Computed values

| formula | space group | system | method | remark | result |
|---|---|---|---|---|---|
| Ni2Si | Pnma | Re migration by the vacancy mechanism, on Ni's site, paired with a vacancy of Ni, axes b < a < c, rich limits set by the pure elements or spontaneous vacancies, ignoring other compounds | PBEsol on r²SCAN geometries | the same calculation in r2SCAN missed its lab check; diffusion in real samples may be far faster | activation energy of diffusion with equilibrium vacancies (Ni-rich) 2.91 eV; activation energy of diffusion with equilibrium vacancies (Si-rich) 1.97 eV |
| titanium silicon carbide (Ti3SiC2) | P6_3/mmc | vacancy-assisted hafnium migration, on Si's site, paired with a vacancy of Si | r2SCAN meta-GGA | this method missed its lab check; diffusion in real samples may be far faster | activation energy of diffusion with equilibrium vacancies (against bulk Si) 3.21 eV |